DFT results

Crystal  Space group  System  Theory  Remark  Substitution energy E$_{sub}$ [eV]
InTe  P63/mmc  Cd substituting for In, 1 in 16  DFT-LDA  doubtful: it includes the strain energy of another functional's geometry  0.40
Al$_{3}$Cu$_{2}$  P-3m1, #164  Zn$_{Al}$ (11-fold site), biaxial ε$_{∥}$ = +1.6% on (0001), doping level 1/27  DFT (PBE)  doubtful  -0.12
Zr$_{4}$Hf$_{3}$N$_{7}$  P-1, #2  O$_{N}$ (next to 6 Zr), 1 out of 14  SevenNet-l3i5 (machine-learned potential)  -  -1.41
GaInSeTe  P-6m2, #187  Sn$_{Ga}$, (0001) biaxial strain ε$_{∥}$ = -0.5% (ordered-cell indexing), 1 of 8 sublattice sites  SevenNet-0 (machine-learned potential)  doubtful: it includes the strain energy of another functional's geometry  0.35
ordered ZnS$_{0.8}$Se$_{0.2}$  Cm, #8  Au$_{Zn}$ (site 4 of 5), 1 out of 15  DFT (PBEsol)  -  2.61
thortveitite-type Y$_{2}$Si$_{2}$O$_{7}$  -  In$_{Y}$, 1 out of 8  DFT-LDA  doubtful: it includes the strain energy of another functional's geometry  5.63
CdZn2S3  I-4m2  Au substituting for Cd, 1 in 5  PBE+D3  -  2.40
2H-MoS2  P63/mmc  As substituting for S, under +0.75% of biaxial strain in the (0001) plane, 1 in 16  vdW-DF-cx  doubtful: it includes the strain energy of another functional's geometry  2.01